Sb replacing Pt (site 1 of 2) in TiPt3S8 (P-3m1) (1 in 12) was studied in LDA, where its calculated widest gap near the Fermi level equals 0.234 eV and its calculated gap between filled and empty levels equals 0.000 eV.
Within LDA, a neutral Mg vacancy (site 1 of 3) in Mg3CdZn2Se6 (Cm) (36-atom cell) (remark: doubtful: the moment doesn't fit the electron count, so bands are partly filled on this k-mesh) is found to have a calculated widest gap near the Fermi level of 1.232 eV and a calculated gap between filled and empty levels of 0.000 eV.
B replacing Ge in zirconium orthogermanate (I41/a) (1 in 8) was studied in HSE06, where its calculated widest gap near the Fermi level equals 4.232 eV, its calculated gap between filled and empty levels equals 0.498 eV, its net spin moment of the cell equals 1 μB and its largest spin moment on one atom equals 0.203 μB.
Al replacing Hg (site 2 of 2) in Hg3ZnSe4 (I-42m) (1 in 12) was studied in HSE06, where its calculated widest gap near the Fermi level equals 0.403 eV and its calculated gap between filled and empty levels equals 0.000 eV.
fergusonite LuNbO4 (C2/c) was studied in revPBE0, where its calculated widest gap near the Fermi level equals 6.020 eV and its calculated gap between filled and empty levels equals 6.020 eV.
AgCd3PS6 (Cc) was studied in PBEsol, where its calculated widest gap near the Fermi level equals 1.341 eV and its calculated gap between filled and empty levels equals 1.341 eV.
Tl5F3Br2 (C2/m) was studied in HSE06, where its calculated widest gap near the Fermi level equals 3.316 eV and its calculated gap between filled and empty levels equals 3.316 eV.
Sb substituting for Se (site 1 of 2) in a sheet of Ge4SSe2Te (1 in 8) was studied in SG4, where its calculated widest gap near the Fermi level equals 0.595 eV and its calculated gap between filled and empty levels equals 0.000 eV.
LiAgPb2Cl6 (R3) was studied in LAK, where its calculated widest gap near the Fermi level equals 3.807 eV and its calculated gap between filled and empty levels equals 3.807 eV.
Within r2SCAN, MnB2TiO6 (R-3) is found to have a calculated widest gap near the Fermi level of 1.523 eV and a calculated gap between filled and empty levels of 1.523 eV.
K5AuBi2 (R-3m) was studied in r²SCANh, where its calculated widest gap near the Fermi level equals 1.147 eV and its calculated gap between filled and empty levels equals 1.147 eV.
Zn replacing Al in delafossite copper(I) aluminate (R-3m) (1 in 7) was studied in HSE06, where its calculated widest gap near the Fermi level equals 2.643 eV, its calculated gap between filled and empty levels equals 0.000 eV, its net spin moment of the cell equals 1 μB and its largest spin moment on one atom equals 0.181 μB.